Computed values

1. ferroelectric o-phase (Pca21) Hf₀.₅Zr₀.₅O₂ (001) layer between two grounded Ta-terminated TaN (111) contacts, 8 cation planes thick, ordered alloy, rock-salt TaN strained to fit the film, abrupt single-domain model, polarization counted from cubic fluorite, with 1 O added for each outermost cation at its top interface, polarized away from the top interface: r²SCAN+rVV10 (remark: not checked against measurements; an electrode reconstructed in the reference capacitor) change in electron barrier height at the top interface relative to the stoichiometric interface -0.13 eV
2. a shorted capacitor of polar (Pca21) Hf0.5Zr0.5O2 (001) between W(110) electrodes, 8 cation planes thick, ordered alloy, bcc W strained to fit the film, abrupt single-domain model, polarization counted from cubic fluorite, with V in place of all the outermost cations and 1/2 O added for each outermost cation at its top interface, polarized toward the top interface: LDA on r²SCAN+rVV10 geometries (remark: not checked against measurements; sensitive to spin) change in electron barrier height at the top interface relative to the stoichiometric interface 0.48 eV